* pristine Mo(110), H2 adsorbed on a full inhibitor layer of benzenethiol (bound by PhSH → C6H5* + S* + ½ H2; 2.0 per nm²), 1.54 nm² cell: optB88-vdW//r2SCAN+rVV10 (remark: r2SCAN+rVV10 missed its lab check on layers' densities and losses) molecular adsorption energy (negative if bound) -0.09 eV
* initially bare Al(111), after adsorbing 4.8 S per nm², removal of one surface atom as Al(g), 0.83 nm² cell: RPBE//r2SCAN+rVV10 (remark: not checked against measurements; an upper bound) lowest-energy removal cost among the sites examined, any ligands taken off the surface 3.56 eV
* HfZrO4 (space group P21), B on Hf's site, an ordered alloy, with the pure elements as reservoirs: r2SCAN with HSE06 band edges (remark: not checked against measurements) defect formation energy at mid-gap 5.69 eV, energetically most favorable charge state, Fermi level halfway between VBM and CBM -1 e
* Ir(111), with a quarter layer of O in fcc hollows (2×2), O atom (bonded to C, and to Ir of the surface) of intact adsorbed acetone, coverage 0.98 per nm²: RPBE ΔSCF on r2SCAN+rVV10 geometries (remark: not checked against measurements) core-level O 1s binding-energy shift (relative to O bonded to C in gaseous acetone, after adding the adsorbate-free surface's work function) -0.41 eV
* aqueous hydrolysis of the silicon model compound SiHF2-SiH3 at the Si-Si bond, 3 further explicit waters, in pure water, associative path: ωB97M-V/SMD//B3LYP-D4 (remark: this method missed its lab check) Gibbs free energy of the reactant complex relative to the separated reactants at 25 °C 16.8 kJ/mol, free energy of activation from the separated reactants to the first transition state at 25 °C (Si–O bond formation with 2 hydrogen transfers) 48.9 kJ/mol, Gibbs free energy change for forming the intermediate adduct from the separated reactants at 25 °C 24.6 kJ/mol, ΔG(25 °C) for separated reactants → TS2 (3 H transfers accompanying Si–Si cleavage) 84.0 kJ/mol, Gibbs free energy change from the separated reactants to the product complex at 25 °C -108.2 kJ/mol
* polar dissociation of an isolated C2H5F molecule by electron impact to isomerized CH2FCH2⁺ and H⁻, parent molecule: fluoroethane: ωB97M-V//ωB97X-D3(BJ) (remark: not checked against measurements) E_th (thermochemical, 0 K) 11.18 eV
* reaction Si(CH3)3(N(C(CH3)(NCH3))(CH3))* → Me-amd* + Si(CH3)3* on Ru(0001), Me-amd: N,N'-dimethylacetamidinate: RPBE//rev-vdW-DF2 (remark: the reactant is unbound in this method, so this means little) E_a from the adsorbed reactant 1.03 eV
* a CuInP2S6-type monolayer of CuInP2S6, at +1% biaxial strain, in a form with no polar shift, on the polar form's lattice: r2SCAN+rVV10 (remark: not checked against measurements) relative energy with respect to the polar structure 286.83 meV per 10-atom cell
* hydroxyl-covered monoclinic HfO2(-111) with OH densities of 2.3 nm⁻² (terminal) and 2.3 nm⁻² (bridging), surface Hf atom (bonded to 7 O; 1.9 Å below the adsorbate-free surface's top heavy atom) beside reacted F2 (split into 2 × F (on Hf)), coverage 0.76 per nm²: r2SCAN ΔSCF on r2SCAN+rVV10 geometries (remark: its lab check passed, but had no case like this; other products may be lower; less sure for a transition metal in a compound) Hf 4f7/2 core-level shift with respect to the substrate line 0.27 eV, Hf 4f7/2 core-level shift excluding final-state screening, relative to the same line of the substrate 0.12 eV, relaxation contribution to the Hf 4f7/2 chemical shift with respect to the substrate peak 0.15 eV
* Ge-doped puckered GeS monolayer, Ge on the S sublattice, free-standing: r2SCAN+rVV10 (remark: the same atoms are lower as another defect; such values missed their lab check) (0/+) charge transition level above the VBM -0.07 eV, (0/+) charge transition level below the CBM 2.05 eV, absolute (+1/0) transition level (vacuum level = 0) -5.41 eV, (-/0) charge transition level above the VBM 1.40 eV, (-/0) charge transition level below the CBM 0.58 eV, absolute (0/-1) transition level (vacuum level = 0) -3.93 eV
* a-HfO2/a-InGa3Zn2O8 interface with a nearby oxygen vacancy, 5.8 Å into the amorphous HfO2 from interface 1, at a site bonded to 4 Hf: HISS (remark: one site in one model; shallow levels aren't counted; a lower structure may be missing) q for E_VBM ≤ E_F ≤ E_CBM in a-InGa3Zn2O8 2 e
* oxidative addition reaction CuCl + H2O → CuH(OH)Cl in the gas phase: transition-state theory with Eckart tunneling on CCSD(T)//ωB97X-D3(BJ) (remark: the same calculation in ωB97M-V missed its lab check on rates; needs a change of spin, so may be far slower; may be far slower at low pressure; a path in another spin may be far faster; its basis overbinds saddles with such heavy atoms, so the barrier is probably too low) log10 of the high-pressure-limit rate constant (cm³ molecule⁻¹ s⁻¹) for the triplet pathway at 100 °C -52.3, log10 of the high-pressure-limit rate constant (cm³ molecule⁻¹ s⁻¹) for the triplet pathway at 200 °C -43.7, log10 of the high-pressure-limit rate constant (cm³ molecule⁻¹ s⁻¹) for the triplet pathway at 300 °C -38.1, log10 of the high-pressure-limit rate constant (cm³ molecule⁻¹ s⁻¹) for the triplet pathway at 400 °C -34.0